{"formula": "rhombohedral ordered FeGe₀.₇₅Si₀.₂₅", "sg": "R3", "case": "(101̄1) face", "xc": "DFT (r2SCAN)", "surface energy γ [J/m2]": 1.28}
{"formula": "Lu2Fe3CoSi4", "sg": "P4/nmm", "case": "(106) surface", "xc": "DFT (r2SCAN)", "surface energy γ [J/m2]": 1.74}
{"formula": "monoclinic arsenic(III) selenide (As₂Se₃)", "sg": "C2/m", "case": "(401) face", "xc": "r²SCAN+rVV10", "surface energy γ [J/m2]": 0.22}
{"formula": "orthorhombic Mg₄(CN₂)N₂", "sg": "Pnma", "case": "(103) face", "xc": "DFT (r2SCAN)", "remark": "perhaps lowered by a distortion", "surface energy γ [J/m2]": 1.33}
{"formula": "tetragonal magnesium telluride (MgTe)", "sg": "P4₂/mnm", "case": "(111) face", "xc": "r²SCAN+rVV10", "surface energy γ [J/m2]": 0.43}
{"formula": "hexagonal Zr₃O", "sg": "P6₂22", "case": "(112̄1) face", "xc": "DFT (PBEsol)", "surface energy γ [J/m2]": 1.97}
{"formula": "rhombohedral Sr₇Sn(BO₃)₆", "sg": "R3̄", "case": "(101̄1) face", "xc": "DFT (r2SCAN)", "surface energy γ [J/m2]": 1.00}
{"formula": "cubic sodium hexafluorophosphate (NaPF₆)", "sg": "Fm3̄m", "case": "(100) face", "xc": "DFT (r2SCAN)", "surface energy γ [J/m2]": 0.13}
{"formula": "monoclinic YTh₄CoPd₁₄", "sg": "C2/m", "case": "(111̄) face", "xc": "DFT (r2SCAN)", "surface energy γ [J/m2]": 1.50}
{"formula": "monoclinic bismuth tetroxide (BiO₂)", "sg": "C2/c", "case": "(111) face", "xc": "DFT (r2SCAN)", "surface energy γ [J/m2]": 0.90}
{"formula": "Fr3NaPt2BiSb3", "sg": "Pm", "case": "(101) surface", "xc": "r²SCAN+rVV10", "remark": "may be polar", "surface energy γ [J/m2]": 0.30}
{"formula": "tetragonal Ta₂₄Os₅Au₃", "sg": "P4/mmm", "case": "(001) face", "xc": "DFT (r2SCAN)", "surface energy γ [J/m2]": 2.67}
{"formula": "orthorhombic Hf₃Ta₂Al₂Si", "sg": "Cmcm", "case": "(110) face", "xc": "DFT (r2SCAN)", "surface energy γ [J/m2]": 2.33}
{"formula": "HfTi5Cr6Ge6", "sg": "Amm2", "case": "(111) surface", "xc": "DFT (r2SCAN)", "surface energy γ [J/m2]": 1.90}
{"formula": "NaAgSc2Se4", "sg": "R-3m", "case": "(0001) surface", "xc": "DFT (r2SCAN)", "surface energy γ [J/m2]": 0.42}
{"formula": "cubic Au₄ZnGa₇", "sg": "P4̄3m", "case": "(221) face", "xc": "DFT (r2SCAN)", "surface energy γ [J/m2]": 0.83}
{"formula": "Ti4MnInGa2", "sg": "P4/mmm", "case": "(110) surface", "xc": "DFT (r2SCAN)", "surface energy γ [J/m2]": 1.51}
{"formula": "tetragonal silicon dioxide (SiO₂)", "sg": "I4̄2d", "case": "(301) face", "xc": "DFT (r2SCAN)", "remark": "may be polar", "surface energy γ [J/m2]": 1.83, "observed": "SiO2 (phase not stated): mean surface energy 0.287 J/m²"}
{"formula": "cubic Y₂CuTe₄", "sg": "Fd3̄m", "case": "(100) face, a different cut", "xc": "DFT (r2SCAN)", "surface energy γ [J/m2]": 0.43}
{"formula": "hexagonal TaReB₄", "sg": "P6̄m2", "case": "(202̄1) face", "xc": "DFT (r2SCAN)", "surface energy γ [J/m2]": 3.19}
{"formula": "InSn3Sb", "sg": "Imma", "case": "(015) surface", "xc": "r²SCAN+rVV10", "surface energy γ [J/m2]": 0.61}
{"formula": "orthorhombic NFO (NiFe₂O₄)", "sg": "Imma", "case": "(130) face", "xc": "DFT (r2SCAN)", "remark": "may be polar", "surface energy γ [J/m2]": 1.41}
{"formula": "orthorhombic TaPtCu", "sg": "Pnma", "case": "(210) face", "xc": "DFT (r2SCAN)", "surface energy γ [J/m2]": 1.95}
{"formula": "TlAgHg2Te4", "sg": "I-42m", "case": "(102) surface", "xc": "r²SCAN+rVV10", "surface energy γ [J/m2]": 0.31}
{"formula": "T′-lanthanum cuprate", "sg": "I4/mmm", "case": "(103) face", "xc": "DFT (r2SCAN)", "remark": "may be polar", "surface energy γ [J/m2]": 1.04}
{"formula": "orthorhombic Mn₅SiO₁₂", "sg": "Cmmm", "case": "(010) face", "xc": "r²SCAN+U", "surface energy γ [J/m2]": 1.19}
{"formula": "hexagonal Co₄NiRh", "sg": "P6̄", "case": "(0001) face", "xc": "DFT (r2SCAN)", "surface energy γ [J/m2]": 2.19}
{"formula": "triclinic PdTe₁₅O₃₁", "sg": "P1", "case": "(101) face", "xc": "r²SCAN+rVV10", "surface energy γ [J/m2]": 0.57}
{"formula": "HBO2", "sg": "Pca21", "case": "(010) surface", "xc": "r²SCAN+rVV10", "surface energy γ [J/m2]": 0.61}
{"formula": "trigonal Pt₇Al₃O₆", "sg": "P3̄m1", "case": "(101̄2) face", "xc": "DFT (r2SCAN)", "surface energy γ [J/m2]": 1.55}
{"formula": "rhombohedral Hf₃O", "sg": "R3̄c", "case": "(0001) face", "xc": "DFT (PBEsol)", "surface energy γ [J/m2]": 2.03}
{"formula": "tetragonal Sc₄O₅", "sg": "I4/m", "case": "(001) face", "xc": "DFT (r2SCAN)", "surface energy γ [J/m2]": 1.10}